DFT results

Cd4SSeTe2 (R3m); GGA-PBEsol (remark: doubtful: the gap is so narrow that the bands may be crossed or inverted); calculated smallest direct gap: 0.034 eV